First-principles data

Compound & Symmetry & Functional & Shear modulus G [GPa] & Young's modulus [GPa] \\
\hline
Ba2U3O11 & Cm & r2SCAN+U & 34 & 88 \\
monoclinic CrTiO$_{3}$ & C2 & r2SCAN+U & 97 & 253 \\
tetragonal CdZnO$_{2}$ & I$\bar{4}$2d & r2SCAN+rVV10 & 24 & 67 \\
cubic TiRuIrAl & F$\bar{4}$3m & DFT (r2SCAN) & 149 & 372 \\
ZnTeO3 & Pnma & DFT (r2SCAN) & 46 & 116 \\
hexagonal NbC$_{8}$ & P6/mmm & DFT (r2SCAN) & 139 & 343 \\
triclinic GeNb$_{9}$O$_{9}$Cl$_{20}$F & P1 & r2SCAN+D4 & 16 & 38 \\
hexagonal Hf$_{2}$TiPt$_{3}$Zn$_{3}$ & P6$_{3}$/mmc & DFT (r2SCAN) & 52 & 140 \\
Ca2Tm6CP6 & Fm-3m & DFT (r2SCAN) & 51 & 126 \\
tetragonal Pd$_{5}$CuZn$_{3}$ & I4mm & DFT (r2SCAN) & 56 & 150 \\
tetragonal BaRh$_{2}$Ge$_{2}$ & I4/mmm & DFT (r2SCAN) & 43 & 108 \\
orthorhombic Nb$_{3}$GaC & Cmcm & DFT (r2SCAN) & 99 & 256 \\
Y4InS3 & Pm-3m & DFT (r2SCAN) & 50 & 123 \\
rhombohedral KSr$_{3}$Ti$_{2}$Ta$_{2}$O$_{12}$ & R$\bar{3}$m & DFT (r2SCAN) & 114 & 285 \\
Y5TaMo2O16 & P2/c & DFT (r2SCAN) & 56 & 146 \\
BeGeN2 & P-4m2 & DFT (r2SCAN) & 159 & 382 \\
tetragonal Sc$_{2}$BC$_{2}$ & I4/mmm & DFT (PBEsol) & 77 & 197 \\
cubic HfIr$_{3}$B & Pm$\bar{3}$m & DFT (r2SCAN) & 109 & 289 \\
monoclinic Zr$_{6}$C$_{5}$N & C2/m & DFT (r2SCAN) & 183 & 436 \\
MnMo2O4 & Fd-3m & r2SCAN+U & 38 & 105 \\
monoclinic Tl$_{2}$Si$_{2}$O$_{7}$ & C2/m & DFT (r2SCAN) & 44 & 120 \\
NaVMoO6 & P1 & r2SCAN+rVV10 & 41 & 104 \\
tetragonal MgNi & P4/mmm & DFT (r2SCAN) & 50 & 129 \\
triclinic K$_{3}$Na$_{2}$LiP$_{18}$ & P1 & DFT (r2SCAN) & 7 & 19 \\